1. Ca2Pt2Cd in Immm: r2SCAN+SOC electronic density of states near the Fermi level (within about 0.4 eV) 0.383 states/eV per atom
2. MoSi2-type Au2Al in No. 139: vdW-DF-cx electronic density of states near the Fermi level (within about 0.4 eV) 0.236 states/eV per atom
3. A15 V3Pd: HSE06 electronic density of states near the Fermi level (within about 0.4 eV) 0.891 states/eV per atom
4. orthorhombic RuCo in No. 51: PBEsol electronic density of states near the Fermi level (within about 0.4 eV) 1.293 states/eV per atom, spin polarisation in the vicinity of the Fermi level 7.19 %, maximum atom-resolved spin moment 0.541 μ_B
5. La4MgAgPb2 in P4/mmm, 3 + 3 superlattice: PBEsol electronic density of states near the Fermi level (within about 0.4 eV) 0.893 states/eV per atom
6. monoclinic RuSiTe4 in No. 14, 1:1 superlattice: r²SCAN electronic density of states near the Fermi level (within about 0.4 eV) 0.378 states/eV per atom
7. Hf2Ti2Te3Se3 in P-1, 2 + 2 superlattice: TASK electronic density of states near the Fermi level (within about 0.4 eV) 0.428 states/eV per atom, spin polarisation in the vicinity of the Fermi level 31.31 %, maximum atom-resolved spin moment 1.005 μ_B
8. CaSi2 in I41/amd: r²SCAN electronic density of states near the Fermi level (within about 0.4 eV) 0.258 states/eV per atom
9. rock-salt zirconium(IV) carbide: HSE03 electronic density of states near the Fermi level (within about 0.4 eV) 0.121 states/eV per atom
10. triclinic ordered SnBiTe1.5Se1.5 in No. 2, 2:2 superlattice: HSE06 electronic density of states near the Fermi level (within about 0.4 eV) 0.309 states/eV per atom